Computed values

At the r2SCAN level, cubic perovskite barium zirconate (P4mm starting geometry) (remark: doubtful: it includes the strain energy of another functional's geometry) shows an energy difference ΔE with respect to the Pm-3m phase of -0.01 meV per atom.
According to LDA, PbHfO3 (P4mm) has an energy difference ΔE with respect to the Pm-3m phase of -26.67 meV per atom.
At the LDA level, cubic lead titanate (input space group Pmmm, No. 47) (remark: doubtful: it includes the strain energy of another functional's geometry) shows an energy difference ΔE with respect to the Pm-3m phase of 0.05 meV per atom.
At the r2SCAN level, hexagonal YAlO3 (P63/mmc) (remark: doubtful: it includes the strain energy of another functional's geometry) shows an energy difference ΔE with respect to the Pm-3m phase of -3.27 meV per atom.
At the PBE level, lead zirconate (PbZrO<sub>3</sub>) (Pnma) shows an energy difference ΔE with respect to the Pm-3m phase of -40.28 meV per atom.
At the MACE-MPA-0 (machine-learned potential) level, antimony (Sb) (R-3m) (P21/m starting geometry) (remark: doubtful: it includes the strain energy of another functional's geometry) shows an energy difference ΔE with respect to the Pm-3m phase of -0.11 meV per atom.
At the SevenNet-l3i5 (machine-learned potential) level, simple cubic Bi (Pm-3m) (started as P21/m) shows an energy difference ΔE with respect to the Pm-3m phase of 0.00 meV per atom.
At the LDA level, simple cubic tin (R-3m starting geometry) (remark: doubtful: it includes the strain energy of another functional's geometry) shows an energy difference ΔE with respect to the Pm-3m phase of -13.01 meV per atom.
At the MACE-MPA-0+D3(BJ) (machine-learned potential) level, orthorhombic perovskite strontium zirconate (Pnma) shows an energy difference ΔE with respect to the Pm-3m phase of -62.63 meV per atom.
At the PBE level, SrTiO3 (P4mm) shows an energy difference ΔE with respect to the Pm-3m phase of -1.67 meV per atom.
At the r2SCAN level, CaZrO3 (R-3) (remark: doubtful: it includes the strain energy of another functional's geometry) shows an energy difference ΔE with respect to the Pm-3m phase of -173.0 meV per atom.
According to MACE-MPA-0+D3(BJ) (machine-learned potential), strontium stannate (SrSnO<sub>3</sub>) (Imma) has an energy difference ΔE with respect to the Pm-3m phase of -43.30 meV per atom.